Calculated properties

GeO4Ti (space group Cmmm), temperature: 300, grain: 20 / Boltzmann equation in PET-MAD, on a structure that the potential relaxed and DFT didn't / average lattice thermal conductivity at 300 K for a grain size of 20 nm (BTE, machine-learning potential) 8.66 W/(m·K)
MoO6Si2 (space group C2/c) / r2SCAN+U / maximum local magnetic moment 1.09 Bohr magnetons / saturation magnetization 0.21 T / magnetic energy difference ΔE = E_other − E_FM (lowest-energy other order) 1 meV per magnetic atom
(211)-oriented CsFI2 surface (space group P4/mmm) / r2SCAN+rVV10 / surface formation energy 0.19 J/m2
Cl6Mg2V (space group C2/m) / r2SCAN+U+rVV10 / net spin moment 0.00 μB/atom
bixbyite-type N2OZr2 (space group Ibca) / r2SCAN / r2SCAN-calculated ε_inf 7.26
CdTe3Zn2 (space group Imm2) / r2SCAN / formation energy from the elements -0.56 eV/atom
O7Te3Tl2 (space group P-1) / HSE06 / computed bandgap 3.66 eV
magnesioferrite (Fe2MgO4) / Boltzmann equation in r2SCAN+U (remark: without scattering by spins) / κ_L,max/κ_L,min at 300 K from the r²SCAN+U phonon BTE 1.00 / lattice thermal conductivity along the least conductive direction at 300 K (BTE, r2SCAN+U) 21.69 W/(m·K) / average κ_lat (r2SCAN+U, 300 K) 21.7 W/(m·K)
AlC4Nb8 (space group C2/m) / r2SCAN / modulus of rigidity 86 GPa / elastic modulus 227 GPa
Ba2CaCoF14Nb2 (space group C2/c) / r2SCAN+U / cell volume per atom 14.5 Å3/atom
ZrBi2 (space group I4/mmm) / r2SCAN+rVV10 / bulk modulus B_0 80 GPa
CuLa4 (space group I4/m) / r2SCAN / formation energy from the elements -0.06 eV/atom